Calculated properties

- Li2O (space group P42/mnm): HSE06 hybrid DFT calculated smallest valence-to-conduction band gap at the same k-point 5.219 eV
- OTi2 (space group Cmcm): vdW-DF-cx (remark: doubtful: it includes the strain energy of another functional's geometry) enthalpy of formation -1.98 eV/atom
- CsLi2RbTe2 (space group P4mm): SG4 bulk modulus B 17 GPa
- CNTi3W (space group Amm2): HSE06 hybrid DFT calculated band gap 0.00 eV
- LaO6PbSb (space group P312), +2% biaxial strain in the (11-20) plane, other dimensions held: SOGGA11 average ε∞ 4.002, orientationally averaged refractive index in the long-wavelength limit 2.000
- C4MoTa2Zr (space group Pmmm): PET-OMat-S (machine-learned potential) V/N 11.4 Å^3/atom
- AgMo3 (space group P2/m): EAM (force field) (remark: without LO-TO splitting) highest Γ-point phonon frequency 256 cm-1
- HgMg3Te4 (space group Amm2): SevenNet-l3i5+D3(BJ) (machine-learned potential) V/N 33.6 Å^3/atom